Computed values

compound  system  method  remark  segregation energy from a substitutional site in bulk Ir (negative if bound) [eV]
Sn solute at the Σ5(310)[001] STGB in fcc Ir  substituting for Ir 2.3 Å from the boundary plane, one solute atom per 0.94 nm²  r2SCAN  this method missed its lab check  -0.41